{"compound": "Cu8Cr", "space_group": "I4/mmm", "method": "GGA-PBEsol", "density of states within about 0.2 eV of the Fermi level [states/eV per atom]": 0.412, "spin polarisation near the Fermi level [%]": 0.87, "shear modulus (Hill average) [GPa]": 56.37, "Young's modulus (Hill average) [GPa]": 151.2, "elastic constant C11 [GPa]": 258.9, "elastic constant C12 [GPa]": 77.40}
{"compound": "LaOF", "space_group": "P4/nmm", "system": "keeping the PrOF lattice", "method": "MACE-MPA-0 (machine-learned potential)", "remark": "without LO-TO splitting", "highest zone-center phonon frequency [cm-1]": 493}
{"compound": "Se2S", "space_group": "C2", "system": "-0.5% isotropic strain within the (010) plane", "method": "MGGAC", "calculated band gap [eV]": 2.3}
{"compound": "InZnAgLi", "space_group": "F-43m", "method": "GGA-PBEsol", "elastic constant C44 [GPa]": 50.12, "Poisson's ratio (Hill average)": 0.378}
{"compound": "Cd2Ba", "space_group": "Fd-3m", "method": "GGA-PBEsol", "density of states within about 0.2 eV of the Fermi level [states/eV per atom]": 0.980, "shear modulus (Hill average) [GPa]": 13.41, "Young's modulus (Hill average) [GPa]": 35.61, "elastic constant C11 [GPa]": 57.55, "elastic constant C12 [GPa]": 22.91, "elastic constant C44 [GPa]": 11.29}
{"compound": "Hf4CoAg", "space_group": "P4/mmm", "method": "r²SCAN+rVV10", "net magnetic moment [μB/atom]": 0.2}
{"compound": "TaLa2NaO6", "space_group": "R3", "method": "r²SCAN+D3(BJ)-ATM", "remark": "doubtful: it includes the strain energy of another functional's geometry", "formation energy [eV/atom]": -3.3}
{"compound": "AuCoFe3Ti", "space_group": "R3m", "method": "r²SCAN", "remark": "doubtful", "formation energy [eV/atom]": -0.1}
{"compound": "ordered Cs0.75Rb0.25Br", "space_group": "Cmmm", "system": "+3% axial strain in the [001] direction", "method": "HSE", "calculated band gap [eV]": 5.4}
{"compound": "In2ScAg3Se6", "space_group": "C2/m", "method": "r²SCAN", "calculated band gap [eV]": 1.3}
{"compound": "Mo2HfN", "space_group": "P4/nmm", "method": "GGA-PBEsol", "formation energy [eV/atom]": -0.9}
{"compound": "MgCd5S6", "space_group": "Cm", "system": "-3.6% biaxial strain in the (010) plane", "method": "WC", "calculated smallest direct gap [eV]": 1.363}
{"compound": "LuSc3O6", "space_group": "P3m1", "method": "GGA-PBEsol", "elastic constant C44 [GPa]": 94.02}
{"compound": "ordered HfGe0.5Si0.5O4", "space_group": "C2/m", "method": "BEEF-vdW", "mean electron effective mass [m_e]": 0.40}
{"compound": "Al2Se5", "space_group": "I4/m", "system": "+1% isotropic strain within the (001) plane", "method": "r²SCAN", "remark": "without LO-TO splitting", "highest zone-center phonon frequency [cm-1]": 417}
{"compound": "ordered Cs1.5K0.5AuP", "space_group": "Pm", "method": "GGA-PBEsol", "volume [Å³/atom]": 32}